Computed values

| formula | system | functional | remark | common logarithm of the high-pressure limiting rate coefficient in cm³ molecule⁻¹ s⁻¹ at 100 °C | common logarithm of the high-pressure limiting rate coefficient in cm³ molecule⁻¹ s⁻¹ at 200 °C | common logarithm of the high-pressure limiting rate coefficient in cm³ molecule⁻¹ s⁻¹ at 300 °C | common logarithm of the high-pressure limiting rate coefficient in cm³ molecule⁻¹ s⁻¹ at 400 °C |
|---|---|---|---|---|---|---|---|
| gas-phase reaction MoOF4 + SiH(NH2)3 → MoH(OSi(NH2)3)F4 | second reactant: a molecular model of a hydride on nitride; surface modeled: silicon nitride | transition-state theory with Eckart tunneling on PBE0-D3(BJ)//ωB97X-D3(BJ) | not checked against measurements; another of the model's groups binds in the highest saddle, which may lie too low | -24.1 | -22.5 | -21.3 | -20.5 |
| gas-phase silylation reaction WBr5 + Si2H6 → W(SiH3)Br4 + SiH3Br | - | transition-state theory with Eckart tunneling on PW6B95-D3(BJ)//ωB97X-D3(BJ) | not checked against measurements; strong spin-orbit coupling is left out | -28.7 | -26.0 | -24.2 | -22.9 |